At the DFT (PBEsol) level, TlSbTeO$_{6}$ in P312 shows an orientationally averaged effective hole mass (harmonic average) of 0.775 m₀, an isotropic shear modulus μ (Hill approximation) of 25.12 GPa, a VRH Young's modulus of 65.78 GPa, an elastic stiffness constant C$_{11}$ of 167.7 GPa and an elastic stiffness constant C$_{12}$ of 85.35 GPa.
According to vdW-DF-cx, CuBiSF$_{2}$ in Cmcm (remark: doubtful: it relaxed to a cell whose proportions differ from the given one's by over 8%) has an orientationally averaged effective hole mass (harmonic average) of 0.707 m₀.
At the DFT (PBEsol) level, CaZnPH in R$\bar{3}$m shows an orientationally averaged effective hole mass (harmonic average) of 0.264 m₀, an isotropic shear modulus μ (Hill approximation) of 50.28 GPa, a VRH Young's modulus of 120.3 GPa, an elastic stiffness constant C$_{11}$ of 148.2 GPa and an elastic stiffness constant C$_{12}$ of 39.08 GPa.
According to DFT-LDA, a sheet of CoCl3 in R-3 (3 layers) has an orientationally averaged effective hole mass (harmonic average) of 2.653 m₀.
According to rev-vdW-DF2, AsPSe3 in C2/m (remark: doubtful) has an orientationally averaged effective hole mass (harmonic average) of 0.237 m₀.
At the DFT (PBEsol) level, In$_{3}$AlPAs$_{3}$ in Pmm2 (remark: doubtful: the gap is so narrow that the bands may be inverted) shows an orientationally averaged effective hole mass (harmonic average) of 0.060 m₀.
At the AM05 level, ordered Ga$_{0.8}$Al$_{0.2}$P in R3m shows an orientationally averaged effective hole mass (harmonic average) of 0.228 m₀.
At the MS1 level, Pb$_{2}$CdSeTe$_{2}$ in P3m1 shows an orientationally averaged effective hole mass (harmonic average) of 0.573 m₀.
At the DFT (PBEsol) level, Mg3CdHg4Se8 in C2 shows an orientationally averaged effective hole mass (harmonic average) of 0.519 m₀ and a MgHgSe$_{2}$–CdHgSe$_{2}$ mixing energy (C2/c endmembers as reference) of 2.079 meV per atom.
At the DFT (PBEsol) level, Hg$_{2}$Zn$_{8}$S$_{2}$Te$_{3}$Se$_{5}$ in C2 shows an orientationally averaged effective hole mass (harmonic average) of 0.167 m₀, a 50th-percentile optical transition energy of 4.362 eV and a HgZn$_{4}$SSe$_{4}$–HgZn$_{4}$STe$_{4}$ mixing energy (I$\bar{4}$m2 endmembers as reference) of 11.55 meV per atom.
According to EV93, an atomically thin sheet of ScSbS$_{3}$ in P2$_{1}$/m (1 monolayer) has an orientationally averaged effective hole mass (harmonic average) of 0.806 m₀.
According to DFT-LDA, MoTe$_{2}$ in P$\bar{6}$m2 has an orientationally averaged effective hole mass (harmonic average) of 2.740 m₀.
According to DFT-LDA, Sr2Ca3Bi2O2 in P-4m2 has an orientationally averaged effective hole mass (harmonic average) of 0.169 m₀, an isotropic shear modulus μ (Hill approximation) of 31.42 GPa, a VRH Young's modulus of 80.06 GPa, a maximum zone-centre phonon frequency ω$_{max}$ of the modelled cell of 441.2 cm-1, a Poisson's ratio (Hill) of 0.274 and a longitudinal sound speed in the polycrystalline material of 4.241 km/s.
According to MGGAC, Rb$_{2}$Se$_{5}$ in C2/m (remark: doubtful) has an orientationally averaged effective hole mass (harmonic average) of 0.649 m₀.
According to r2SCAN+D3(BJ), Bi$_{3}$SbSe$_{4}$Cl$_{4}$ in Cm has an orientationally averaged effective hole mass (harmonic average) of 0.926 m₀, an isotropic shear modulus μ (Hill approximation) of 9.73 GPa, a VRH Young's modulus of 24.89 GPa, a maximum zone-centre phonon frequency ω$_{max}$ of the modelled cell of 208.3 cm-1, a SbSeCl–BiSeCl mixing energy (P21/m endmembers as reference) of -3.844 meV per atom and a Poisson's ratio (Hill) of 0.279.
At the r2SCAN meta-GGA level, an atomically thin sheet of LiO$_{2}$Cl in P4$_{2}$/ncm (3 layers thick) shows an orientationally averaged effective hole mass (harmonic average) of 3.169 m₀.